formula & space group & method & remark & smallest vertical gap relative to the band gap E$_g$, both from DD-r2SCANH [eV] \\
\hline
PtSi3P2 & P1 & DD-r²SCANH with spin-orbit coupling & - & 0.61 \\
Li$_3$P$_2$Tb & P$\bar{3}$m1 & DD-r²SCANH & 4f levels left out & 0.94 \\
GaLiMg$_2$Se$_4$ & I$\bar{4}$2m & DD-r²SCANH with spin-orbit coupling & - & 0.00 \\
LiNbN2 & Pnma & DD-r²SCANH with spin-orbit coupling & - & 0.18 \\
Cs3(CO3)F & R-3c & DD-r²SCANH with spin-orbit coupling & - & 0.00 \\
AgInS$_4$Sn & Imma & DD-r²SCANH with spin-orbit coupling & - & 0.11 \\
Mg$_3$Te$_4$Zn & P$\bar{4}$3m & DD-r²SCANH with spin-orbit coupling & - & 0.00 \\
LuTa7O19 & P-6c2 & DD-r²SCANH with spin-orbit coupling & - & 0.09 \\
magnesium carbodiimide (MgCN$_2$) & R$\bar{3}$m & DD-r²SCANH & - & 0.78 \\
O$_6$Sn$_3$W & P1 & DD-r²SCANH with spin-orbit coupling & - & 0.02 \\
PbSnO4 & I-4 & DD-r²SCANH with spin-orbit coupling & - & 0.00 \\
lutetium tellurate (Lu$_2$TeO$_6$) & P4$_2$/mnm & DD-r²SCANH with spin-orbit coupling & - & 0.00 \\